Calculated properties

| formula | system | theory | remark | result |
|---|---|---|---|---|
| β-Ga<sub>2</sub>O<sub>3</sub>:Nb (C2/m) with [Nb] = 3.2×10²¹ cm⁻³ (8.33% of the Ga sites) | periodic array of neutral dopants, site beside 6 O, at the undoped r2SCAN lattice, site symmetry m, no spin-orbit coupling | LAK on r2SCAN geometries | not checked against measurements; dopant states pin the Fermi level, so the carrier count is an estimate | dopant scattering potential for electrons (rms matrix element times cell volume, between states 0.87 Å⁻¹ apart and 1.74 eV from the band edge) 24 eV Å³ |
| P-4m2 Si<sub>3</sub>Ge doped with 1.5×10²¹ cm⁻³ Sn (12.5% of the Ge sites) | ordered alloy, periodic array of neutral dopants, at the undoped r2SCAN lattice, no spin-orbit coupling | LAK on r2SCAN geometries | not checked against measurements | dopant scattering potential for electrons (rms matrix element times cell volume, between states 1.14 Å⁻¹ apart and 0.20 eV from the band edge) 6 eV Å³ |